Simulation summary

[DD-r²SCAN] monoclinic HfO2 [P21/c], Mn on Hf's site, net spin 4 μB at charge -1 and 5 μB at charge -2 (remark: such values missed their lab check): classical (Franck-Condon) emission energy for radiative electron capture at charge -1 = 1.79 eV, E_abs for electron photoemission to the conduction band from q = -2 (vertical) = 4.86 eV